First-principles data

Formula & Symmetry & Theory & Electron effective mass m* [m0] \\
\hline
ordered Ba1.5Sr0.5Ag2Te3 & Cm & DFT-PBEsol & 0.38 \\
scandium indium gallium nitride Sc4InGaN6 & C2/m & DFT-r2SCAN & 0.45 \\